Computed values

Within PBEsol, a single W adatom on Cu(100) with Ge in a quarter of its top layer (remark: not checked against measurements; the adatom is metastable, as it's lower once it enters or rearranges the surface; it may sink or react before it hops; functionals disagree on its spin; the added element's arrangement is assumed) is found to have an activation energy for adatom exchange with a surface atom of 0.080 eV.
Within PBEsol, a single Mo adatom on Al(111) with Mn in a quarter of its top layer (remark: not checked against measurements; the adatom is metastable, as it's lower once it enters or rearranges the surface; the adatom is partly embedded, or the surface buckles under it; the added element's arrangement is assumed) is found to have an activation energy for adatom exchange with a surface atom of 0.278 eV.